Computed values

aqueous [Ru(C₅H₇O₂)₂(H₂O)₂]⁺ ion, octahedral, doublet, ligand bound by 4 carbonyl O; ligand, in any protonation state: acetylacetonate by B3LYP-D4/C-PCM with no outer waters -> largest harmonic wavenumber 3796 cm^-1